[rSCAN] ZrRhAl5 in P4/mmm, tetragonal: volume = 16.8 Å³ per atom
[r²SCAN] Fe2Pd9Cu in P4/mmm: volume = 14.4 Å³ per atom
[GGA-PBEsol] BaCo3Cu2 in P6/mmm, hexagonal: volume = 15.0 Å³ per atom
[AM05] Li2CaGeSe4 in I-42m: volume = 22.8 Å³ per atom